{"formula": "Cs2Rb", "sg": "Fmmm", "case": "neutral Cs vacancy, 27-atom cell", "xc": "PBEsol", "density of states within about 0.4 eV of the Fermi energy [states/eV per atom]": 1.079}